DFT results

compound	space group	theory	theoretical bandgap energy [eV]
Na2CdPb	Cmcm	PBEsol+D3	0.00